Simulation summary

With r2SCAN+U+rVV10, we obtain for TlFeScCl6 [C2] a field gradient Vzz (Tl) of -4.90 ×10²¹ V/m², a field gradient's asymmetry (Tl) of 0.12, a field gradient Vzz (Fe) of 20.3 ×10²¹ V/m², a field gradient's asymmetry (Fe) of 0.09, a field gradient Vzz (Sc) of -0.21 ×10²¹ V/m² and a field gradient's asymmetry (Sc) of 0.82.
Calculations on VRh5Zn4 [P4/mmm] with r2SCAN yield a field gradient Vzz (V) of 2.45 ×10²¹ V/m², a field gradient's asymmetry (V) of 0.00, a quadrupole coupling size (V) of 3.08 MHz and a highest NQR line (V) of 0.661 MHz.
With r2SCAN+rVV10, we obtain for C₁₃H₁₁NOS [P2₁] a field gradient Vzz (O) of -13.6 ×10²¹ V/m², a field gradient's asymmetry (O) of 0.36, a quadrupole coupling size (O) of 8.42 MHz, a highest NQR line (O) of 2.47 MHz, a field gradient Vzz (N) of -5.92 ×10²¹ V/m² and a field gradient's asymmetry (N) of 0.34.
With r2SCAN, we obtain for BiSc(BO₃)₂ [R3̄] a field gradient Vzz (O) of -5.84 ×10²¹ V/m², a field gradient's asymmetry (O) of 0.69, a quadrupole coupling size (O) of 3.62 MHz and a highest NQR line (O) of 1.01 MHz.
With r2SCAN, we obtain for Ac₃CmZr₄O₁₄ [R3̄m] a field gradient Vzz (Ac) of -30.8 ×10²¹ V/m² and a field gradient's asymmetry (Ac) of 0.14.
Calculations on argutite (GeO₂) with r2SCAN yield a field gradient Vzz (Ge) of -3.36 ×10²¹ V/m², a field gradient's asymmetry (Ge) of 0.70, a quadrupole coupling size (Ge) of 15.9 MHz, a highest NQR line (Ge) of 2.55 MHz, a field gradient Vzz (O) of -13.0 ×10²¹ V/m² and a field gradient's asymmetry (O) of 0.09.
Calculations on SrNi4SbAs2 [P4/mmm] with r2SCAN yield a field gradient Vzz (Sr) of -2.11 ×10²¹ V/m², a field gradient's asymmetry (Sr) of 0.00, a quadrupole coupling size (Sr) of 15.6 MHz, a highest NQR line (Sr) of 2.59 MHz, a field gradient Vzz (Ni) of -1.50 ×10²¹ V/m² and a field gradient's asymmetry (Ni) of 0.86.
Calculations on Sr₂(OH)₂ICl [P3m1] with r2SCAN yield a field gradient Vzz (I) of 15.0 ×10²¹ V/m², a field gradient's asymmetry (I) of 0.00, a quadrupole coupling size (I) of 249 MHz, a highest NQR line (I) of 74.7 MHz, a field gradient Vzz (Cl) of 1.00 ×10²¹ V/m² and a field gradient's asymmetry (Cl) of 0.00.
With r2SCAN, we obtain for V4NiRu5 [P4/mmm] a field gradient Vzz (Ni) of 4.79 ×10²¹ V/m², a field gradient's asymmetry (Ni) of 0.00, a quadrupole coupling size (Ni) of 18.8 MHz and a highest NQR line (Ni) of 9.38 MHz.
With r2SCAN+rVV10, we obtain for La3InTe6 [Cmc21] a field gradient Vzz (In) of 4.87 ×10²¹ V/m², a field gradient's asymmetry (In) of 0.83, a quadrupole coupling size (In) of 90.8 MHz and a highest NQR line (In) of 14.3 MHz.
With r2SCAN+rVV10, we obtain for Rb₄HCl₂F [P2/m] a field gradient Vzz (H) of -0.029 ×10²¹ V/m², a field gradient's asymmetry (H) of 0.29, a quadrupole coupling size (H) of 0.0020 MHz, a highest NQR line (H) of 0.0016 MHz, a field gradient Vzz (F) of -0.30 ×10²¹ V/m² and a field gradient's asymmetry (F) of 0.78.
With r2SCAN+rVV10, we obtain for NaTl₂SbS₄ [Pmn2₁] a field gradient Vzz (Sb) of 4.25 ×10²¹ V/m², a field gradient's asymmetry (Sb) of 0.36, a quadrupole coupling size (Sb) of 55.8 MHz and a highest NQR line (Sb) of 16.3 MHz.
Calculations on Rb2Mo(IO3)6 [R-3] with r2SCAN yield a field gradient Vzz (Rb) of 4.11 ×10²¹ V/m², a field gradient's asymmetry (Rb) of 0.00, a quadrupole coupling size (Rb) of 13.3 MHz, a highest NQR line (Rb) of 6.63 MHz, a field gradient Vzz (Mo) of 14.5 ×10²¹ V/m² and a field gradient's asymmetry (Mo) of 0.00.
With r2SCAN, we obtain for Zr₂AgSn [P4/mmm] a field gradient Vzz (Sn) of -10.6 ×10²¹ V/m² and a field gradient's asymmetry (Sn) of 0.00.
With r2SCAN, we obtain for Cs₂UO₄ [I4/mmm] a field gradient Vzz (Cs) of 0.141 ×10²¹ V/m², a field gradient's asymmetry (Cs) of 0.00, a quadrupole coupling size (Cs) of 0.012 MHz, a highest NQR line (Cs) of 0.003 MHz, a field gradient Vzz (U) of 36.9 ×10²¹ V/m² and a field gradient's asymmetry (U) of 0.00.
With r2SCAN, we obtain for Au₅Ga₂Sb₂ [P1̄] a field gradient Vzz (Ga) of -4.78 ×10²¹ V/m², a field gradient's asymmetry (Ga) of 1, a quadrupole coupling size (Ga) of 19.8 MHz, a highest NQR line (Ga) of 11.4 MHz, a field gradient Vzz (Sb) of -8.53 ×10²¹ V/m² and a field gradient's asymmetry (Sb) of 0.58.